With a collision-limit estimate on CCSD(T)//PBE0-D3(BJ), we obtain for the gas-phase reaction SiH3(NH2) → SiH2(NH2) + H (remark: not checked against measurements) a common logarithm of an upper bound on the high-pressure-limit rate constant in s⁻¹ at 200 °C of -25.3, a common logarithm of an upper bound on the high-pressure-limit rate constant in s⁻¹ at 300 °C of -18.0 and a common logarithm of an upper bound on the high-pressure-limit rate constant in s⁻¹ at 400 °C of -12.8.